formula  space group  case  method  remark  result
CdZnS2  P-4m2, No. 115  V_Cd^0 defect, 32-atom cell, chemical potentials of the pure elements  DFT-PBEsol  -  formation energy 3.76 eV
RuRhPtAl3(010) surface  Amm2, No. 38  6.2-Å-thick slab  DFT-HSE06  doubtful: it includes the strain energy of another functional's geometry  surface energy 2.25 J/m2
Rb2CaZn2S4  C2/m, No. 12  -  PET-OMat-S (machine-learned potential)  without LO-TO splitting  highest zone-center phonon frequency 314 cm-1
Ca2Pd2Cu  Immm, No. 71  -  mBEEF  doubtful: it includes the strain energy of another functional's geometry  formation energy -0.62 eV/atom